DFT results

Compound & Space group & Case & Method & Result \\
\hline
RbInO$_2$ & P6$_3$/mmc & carriers: electrons & full matrix elements in PBEsol, on HSE06's bands & μ$_n$ computed using full matrix elements 160 cm² V⁻¹ s⁻¹ \\
GaSe & P$\bar{3}$m1 & carriers: electrons & full matrix elements in PBEsol, on HSE06's bands & μ$_n$ computed using full matrix elements 930 cm² V⁻¹ s⁻¹ \\
RbInSe$_2$ & I4/mcm & carriers: electrons & full matrix elements in PBEsol, on HSE06's bands & μ$_n$ computed using full matrix elements 160 cm² V⁻¹ s⁻¹ \\
Ag$_2$ZnTeI$_2$ & P3m1 & carriers: electrons & full matrix elements in PBEsol, on HSE06's bands & μ$_n$ computed using full matrix elements 510 cm² V⁻¹ s⁻¹ \\
K$_2$LiGaF$_6$ & Fm$\bar{3}$m & carriers: electrons & full matrix elements in PBEsol, on HSE06's bands & μ$_n$ computed using full matrix elements 20 cm² V⁻¹ s⁻¹ \\
K2LiP & Cmcm & - & full matrix elements in PBEsol, on HSE06's bands & μ$_n$ computed using full matrix elements 150 cm² V⁻¹ s⁻¹ \\
LiBaP & P6$_3$/mmc & carriers: electrons & full matrix elements in PBEsol, on HSE06's bands & μ$_n$ computed using full matrix elements 53 cm² V⁻¹ s⁻¹ \\
TlSmS2 & R-3m & carriers: both & full matrix elements in PBEsol, on HSE06's bands & μ$_n$ computed using full matrix elements 12 cm² V⁻¹ s⁻¹; hole mobility calculated with full matrix elements 92 cm² V⁻¹ s⁻¹ \\